Crystal & Symmetry & Case & Method & Remark & Result \\
\hline
AgCu$_4$Pt$_2$Ru & R$\bar{3}$m, No. 166 & - & GGA-PBEsol & - & ΔE$_f$ 0.10 eV per atom \\
Ba$_2$O$_6$SnTi & Fm$\bar{3}$m, No. 225 & - & SCAN & - & volume per atom 13.4 Å³ per atom \\
CH4N2Se & P4/nmm & at 1 GPa & HSE06+D3 & - & ΔV/V$_0$ -4.752 % \\
Ag$_2$CuO$_4$P & P1, No. 1 & - & BLYP & doubtful: it includes the strain energy of another functional's geometry & ΔE$_f$ -1.11 eV per atom \\